Formula; System; Method; Remark; ΔBE(Ru 3d5/2) vs. the substrate peak [eV]
bare, unpassivated (110) RuAl; "surface Ru atom (bonded to 6 Al and 4 Ru, and to C and O of the adsorbate; 0.1 Å above the adsorbate-free surface's top heavy atom) beside intact adsorbed HCOOH, surface coverage 1.00 nm⁻²"; RPBE ΔSCF on r2SCAN+rVV10 geometries; "its lab check passed, but had no case like this; at best metastable, as a reacted form is lower"; 0.47